First-principles data

SiC (space group P63mc), Ni on Si's site at the Si core of the basal 90° Shockley partial, 4H polytype, Burgers vector 1/3⟨1-100⟩, line along ⟨11-20⟩, glide plane (0001), core structure: glide set, with the single-period reconstruction, one defect per 12.3 Å of line / HSE06 on r2SCAN geometries (remark: not checked against measurements) / most stable charge state (at the core, Fermi level at mid-gap) -1 e / most stable charge state (in the bulk, Fermi level at mid-gap) -1 e / transition level above the bulk valence band (+2/+1, at the core) 0.95 eV / transition level above the bulk valence band (+1/0, at the core) 1.02 eV / transition level above the bulk valence band (0/-1, at the core) 1.46 eV / transition level above the bulk valence band (+1/0, in the bulk) 0.40 eV